Calculated properties

[DFT-HSE06] orthorhombic NbTi₂Mo₃ (Amm2): calculated band gap Eg = 0.00 eV
[DFT (LDA)] rhombohedral Al₅P₃Bi₂ (R3m), in the unit cell of Al₅P₃Sb₂: calculated band gap Eg = 0.00 eV
[PET-OMat-S (machine-learned potential)] orthorhombic ZrPSe (Immm) (remark: without LO-TO splitting): ω_max(Γ) = 304 cm^-1
[PBEsol+SOC] monoclinic Ni₂CuZn (C2/m): electronic DOS in a window of about ±0.2 eV centered on the Fermi energy = 0.726 states/eV per atom, largest single-site spin moment (m_max) = 0.025 μ_B
[DFT-PBEsol] chalcopyrite silver aluminium telluride, under biaxial strain of +1.6% in the (110) plane (remark: doubtful): static k value = 11.1
[DFT-PBEsol] ZrTi2Pt3GeSi2 (Cm): highest phonon frequency at q = 0 for the cell used in the calculation = 350.2 cm^-1, energy relative to the composition-weighted average of Ti₃Pt₃GeSi₂ and Zr₃Pt₃GeSi₂ in their Imm2 forms = 10.87 meV atom⁻¹
[DFT-r2SCAN] pyrite-type GeN2 (Pa-3), at 15 GPa (remark: without LO-TO splitting): ω_max(Γ) = 1036 cm^-1
[r2SCAN0] tetragonal Cs₂RbTlCl₄ (I4/mmm): calculated minimum direct band gap = 5.963 eV
[HISS] monoclinic Ir₂Rh₂Cu (Cm), at 10 GPa: V/N = 12.9 Å^3/atom
[DFT (LDA)] tetragonal CaAgGa₃ (I-4m2), in the unit cell of CaMgGa₃: electronic DOS in a window of about ±0.2 eV centered on the Fermi energy = 0.367 states/eV per atom
[optB88-vdW] NaIrS2 (R-3m): effective mass of electrons = 0.37 m0
[DFT-HSE06] rhombohedral BeCd₃S₂Se₂ (R3m) (remark: without LO-TO splitting): ω_max(Γ) = 600 cm^-1
[DFT-PBEsol] tetragonal Ta₅V (P4/mmm): lowest zone-center optical phonon frequency (negative if imaginary) = 55.48 cm^-1
[MVS] vacancy-ordered double perovskite cesium hexachlorogermanate: calculated band gap Eg = 3.33 eV
[DFT-PBEsol] monoclinic AlGaSb₂O₈ (P2): effective mass of electrons = 0.24 m0
[DFT-PBEsol] tetragonal cadmium diarsenide (CdAs₂) (I4₁22), -2.4% uniaxial deformation along [110]: ΔE vs. the undeformed cell = 3.004 meV atom⁻¹, σ_uniaxial (tensile > 0) = -1.509 GPa
[DFT-r2SCAN] Nb2VAu9 (P-3m1): spin polarization near the Fermi level = 20.92 %, largest single-site spin moment (m_max) = 2.885 μ_B
[DFT-r2SCAN] orthorhombic Ti₆N (Cmmm): intrinsic resistivity at 300 K = 64.8 μΩ·cm
[DFT-PBEsol] YGeS (P4/nmm): E_form = -1.45 eV per atom
[DFT-HSE06] rhombohedral Ru₂Cu (R32): electronic DOS in a window of about ±0.2 eV centered on the Fermi energy = 0.903 states/eV per atom
[DFT-r2SCAN] tetragonal ZrTiAg (I4mm), -1% uniaxial deformation along [100]: electronic DOS in a window of about ±0.2 eV centered on the Fermi energy = 0.639 states/eV per atom, avg. Fermi velocity vF = 3.425 10⁵ m/s, ΔE vs. the undeformed cell = 0.676 meV atom⁻¹, σ_uniaxial (tensile > 0) = -1.106 GPa
[HISS+SOC] rhombohedral CsK₂Au₃Bi₂ (R-3m): calculated minimum direct band gap = 1.298 eV
[DFT-r2SCAN] monoclinic Cu₂NiZrO₄ (P2/m): mean distance between the zirconium site and the 6 closest atoms = 2.102 Å
[DFT-PBEsol] cadmium telluride (CdTe), +0.5% uniaxial deformation along [111]: ΔE vs. the undeformed cell = 0.131 meV atom⁻¹, σ_uniaxial (tensile > 0) = 0.259 GPa